First-principles data

HSE06 run on ordered Ga0.25Al0.75P (P-43m), vanadium incorporated on the aluminum sublattice, alloy with an ordered atomic arrangement finished: dNN(V–P) at q = -1 = 2.42 Å, vanadium displacement from the lattice site in the -1 charge state = 0.10 Å